Computed values

Formula	Symmetry	Method	Volume [Å³ per atom]
BaLa2MnO6	Cmc21	r2SCAN+U	15.6
Fe6H	P4/mmm	r2SCAN	10.4